First-principles data

According to PET-OMAD-S+D3(BJ) (machine-learned potential), a sheet of PdPt2SeS5 (remark: doubtful: the cell and its end members may not have kept one structure) has a mixing energy relative to isostructural Pt3SeS5 and Pd3SeS5 sheets of -2.781 meV per atom.